Calculated properties

crystal & case & method & lowest zone-center optical phonon frequency [cm^-1] \\
\hline
solid In2(mmp)2(Me)4 & molecular crystal, space group P21/c, Z = 2 in the primitive cell & rev-vdW-DF2 & 28 \\